| formula | symmetry | case | theory | remark | defect formation energy [eV] |
|---|---|---|---|---|---|
| V5S4 | I4/m | neutral S vacancy (Vac_S), S-rich | r2SCAN | - | 4.00 |
| sulvanite-type Cu3VTe4 | P-43m | neutral Cu vacancy (Vac_Cu), Cu-rich | r2SCAN+rVV10 | - | 0.81 |
| Ba2IrO4 | I4/mmm | neutral Ba vacancy, Ba-rich | r2SCAN | - | 5.98 |
| B20 CoSi | - | neutral Si vacancy (V_Si), Si-rich | r2SCAN | - | 2.31 |
| marcasite FeTe2 | Pnnm | neutral Fe vacancy, Fe-rich | r2SCAN | - | 1.00 |
| NaCuO | I4/mmm | neutral O vacancy, O-rich | r2SCAN | - | 4.33 |
| Ca3Ni4Ga4 | I-43m | neutral Ca vacancy, Ca-rich | r2SCAN | - | 2.21 |
| YNi2B2C | I4/mmm | neutral Ni vacancy (V_Ni), Ni-rich | r2SCAN | - | 2.16 |
| MnP-type RuP | - | neutral P vacancy (V_P), P-rich | r2SCAN | - | 2.38 |
| ordered Ga0.25Al0.75P | P-43m | neutral Al vacancy (V_Al), Al-rich | r2SCAN | - | 5.42 |
| SrNiRhSn2 | P4/nmm | neutral Sr vacancy (V_Sr), Sr-rich | r2SCAN | - | 3.51 |
| Ni2Ge | P6_3/mmc | neutral Ni vacancy (V_Ni), Wyckoff 2c, x = 1/3, y = 2/3, z = 0.25, Ni-rich growth | r2SCAN | Another defect let the crystal relax to a form that is 8 meV per atom lower, so the crystal may be unstable, though in a metal so small a gain may come from the sampling of k-points | -0.07 |
| Na3VO3S | R3c | neutral O vacancy (Vac_O), O-rich | r2SCAN | - | 5.39 |
| ScZn2Sn | P4/mmm | neutral Sc vacancy (V_Sc), Sc-rich | r2SCAN | - | 2.36 |
| Th3As4 | I-43d | neutral As vacancy (V_As), As-rich | r2SCAN+rVV10 | - | 3.19 |
| L10 FePt | P4/mmm | neutral Fe vacancy (V_Fe), Fe-rich | r2SCAN | - | 1.49 |